DFT results

Q: What does r2SCAN give for ordered Ga₀.₂Al₀.₈N in #82?
A: The E_form is -1.42 eV/atom.

Task: estimate the r2SCAN result for Ta₅C₄N in #87.
Answer: E_form -0.78 eV/atom

Q: What does r²SCAN+rVV10 give for RbCuSiS₃ in #12?
A: The E_form is -0.88 eV/atom.

Task: estimate the r2SCAN result for Sc₂AsS in #141.
Answer: E_form -1.88 eV/atom

Q: What does r2SCAN give for Sc₂Te₃ (scandium sesquitelluride) in #166?
A: The E_form is -1.39 eV/atom.

Q: What does r2SCAN give for Hf₂N₂Po in #11?
A: The E_form is -1.53 eV/atom.

Q: What does r2SCAN give for Pt2RhO6 in P42/mnm?
A: The E_form is -0.71 eV/atom.

Q: What does r2SCAN give for Co₅AlTe₂ in #139?
A: The E_form is -0.05 eV/atom.

Task: estimate the r2SCAN result for InZr4N3 in P63/mmc.
Answer: E_form -1.59 eV/atom

Q: What does r2SCAN give for CuSbSe in #44?
A: The E_form is -0.03 eV/atom.

Task: estimate the r2SCAN result for Zr₆Pb₂C₃Bi₄ in #12.
Answer: E_form -0.63 eV/atom

Q: What does r²SCAN+rVV10 give for CdBeSe₂ in #9?
A: The E_form is -0.81 eV/atom.

Task: estimate the r²SCAN+U result for Ti15SiO32 in P1.
Answer: E_form -3.27 eV/atom

Q: What does r2SCAN give for Cd₄Ta₃SbO₁₄ in #166?
A: The E_form is -2.27 eV/atom.

Task: estimate the r2SCAN result for Zr27O11 in P321.
Answer: E_form -1.67 eV/atom

Q: What does r2SCAN give for Ti₅HgPbB₈ in #156?
A: The E_form is -0.86 eV/atom.

Q: What does r²SCAN+rVV10 give for CsBiHf₂S₆ in #62?
A: The E_form is -1.47 eV/atom.

Task: estimate the r2SCAN result for Zr₃C₂Te in #194.
Answer: E_form -1.02 eV/atom

Task: estimate the r2SCAN result for Ta₃Fe₄AlSb₂ in #44.
Answer: E_form -0.09 eV/atom

Task: estimate the r2SCAN result for Ag₃(SO₄)₄ in #122.
Answer: E_form -0.94 eV/atom

Task: estimate the r2SCAN result for Rb₂TlAsO₃ in #198.
Answer: E_form -1.50 eV/atom

Q: What does r2SCAN give for CaCdTeO₅ in #5?
A: The E_form is -1.81 eV/atom.

Task: estimate the r²SCAN+rVV10 result for RbLi₂Bi₂SbTe₃Se₃ in #8.
Answer: E_form -0.69 eV/atom

Q: What does r²SCAN+rVV10 give for Ga₂AlN₃ in #36?
A: The E_form is -1.03 eV/atom.